Simulation summary

Formula; System; Functional; Remark; Result
dehydrated amorphous SiO₂ with strained, exposed Si sites and 1.4 free OH/nm²; "surface O atom (bonded to H and Si; donating an H bond to O; 0.8 Å below the adsorbate-free surface's top heavy atom) beside reacted BuPO3H2 (split into C4H10O3P (on Si) and H (on O)), areal coverage of 0.69 per square nanometer"; r2SCAN+rVV10; "one small patch, and a learned potential made the glass; the surface is metastable, as it has a lower form; other products may be lower"; "bonded O–H distance 0.98 angstrom; bonded O–Si distance 1.60 angstrom; H···O distance of the donated hydrogen bond 1.77 angstrom"
hydroxyl-covered (0001) face of alpha-Al₂O₃ bearing 15.3 bridged OH groups per square nanometre; "surface O atom (bonded to H and 2 Al, and to Al of the adsorbate; donating 2 H bonds to O; 0.2 Å above the adsorbate-free surface's top heavy atom) beside intact adsorbed AlMe2F, areal coverage of 0.73 per square nanometer"; r2SCAN+rVV10; -; "bonded O–H distance 0.99 angstrom; O-Al bond length (min) 1.90 angstrom; longest O–Al bond length 2.19 angstrom; O(surface)-Al(adsorbate) bond distance 1.89 angstrom; shortest H···acceptor distance for H-bonds donated to O 2.02 angstrom"
hydroxylated monoclinic HfO2(001), with 7.6 bridging OH per nm²; "surface O atom (bonded to H and 2 Hf, and to Hf of the adsorbate; 0.2 Å above the adsorbate-free surface's top heavy atom) beside the adsorbed product of the step O-Hf(NEtMe)3* + H2O → O-Hf(NEtMe)2(OH)* + HNEtMe (earlier: Hf(NEtMe)4 binds at O-H and loses NEtMe as HNEtMe), coverage 0.95 per nm²"; r2SCAN+rVV10; the product may have lower forms; "bonded O–H distance 0.96 angstrom; O-Hf bond length (min) 2.21 angstrom; longest O–Hf bond length 2.39 angstrom; O(surface)-Hf(adsorbate) bond distance 2.19 angstrom"
bare amorphous InGaZnO₄ substrate; "O atom (bonded to H and O, and to Zn of the surface; donating an H bond to O) of intact adsorbed H2O2, areal coverage of 0.86 per square nanometer"; r2SCAN+rVV10; "one small patch, and a learned potential made the glass; at best metastable, as a reacted form is lower"; "bonded O–H distance 1.00 angstrom; O–O bond length 1.45 angstrom; adsorbate–substrate bond distance d(O–Zn) 2.10 angstrom; H···O distance of the donated hydrogen bond 1.76 angstrom; vertical offset Δz from the highest non-H atom of the pre-adsorption surface -1.3 angstrom"